Simulation summary

Formula; Space group; Case; Functional; Remark; (0/+) thermodynamic transition level above the valence band edge [eV]; (0/+) thermodynamic transition level below the conduction band edge [eV]; (-/0) thermodynamic transition level above the valence band edge [eV]; (-/0) thermodynamic transition level below the conduction band edge [eV]
cubic BAs; F-43m; Pt on B's site; DD-RSH-CAM; "spin-orbit coupling matters here, and is left out; less sure for a partly filled d or f shell"; 0.61; 1.19; 1.23; 0.57